Calculated properties

According to r2SCAN meta-GGA, the (010) surface of Ag5Sn [Cmmm, no. 65] (6.0 Å film) has a calculated band-gap energy of 0.00 eV.